First-principles data

Q: What does r2SCAN meta-GGA give for Al₃Fe₁₁La₆ [I4cm]?
A: The mass per unit volume is 6.24 g cm⁻³, the E_compound − E_competing phases is 38 meV atom⁻¹, the energy of cohesion is 4.39 eV per atom and the DOS at the Fermi level is 0.81 per eV per atom.

Q: What does r2SCAN, static, by perturbation theory give for hexagonal LiIO₃?
A: The maximum static SHG coefficient for parallel polarizations is 9.34 pm/V and the powder-averaged static SHG coefficient is 7.771 pm/V.

Q: What does a photodiode's simulation (drift-diffusion, with HSE06's gap and AMSET on r2SCAN's bands) give for β-PtO₂ [Pnnm]?
A: The photocurrent density at saturation is 318.9 A/cm² and the quantum efficiency η at λ = 248 nm is 100 %.

Task: estimate the r2SCAN, of the electrons alone, at long wavelengths result for GaP₃O₉ [Cc].
Answer: refractive index anisotropy (Δn) 0.016 and optical index n 1.617

Q: What does HSE06 hybrid DFT give for Aurivillius-phase Ti₅Bi₄Sr₂O₁₈ [Aea2]?
A: The total magnetic moment per atom is 0.00 Bohr magnetons per atom.

Task: estimate the DD-r2SCANH with spin-orbit coupling result for Pb2ZrS4 [Pbam].
Answer: Eg^dir − Eg (DD-r2SCANH) 0.08 eV

Q: What does r2SCANh give for Ti8O13 [R-3] (remark: without LO-TO splitting)?
A: The highest optical phonon frequency at Γ is 752 1/cm.

Q: What does r2SCAN meta-GGA give for Hf2NiN [Cmcm]?
A: The incompressibility is 203 GPa.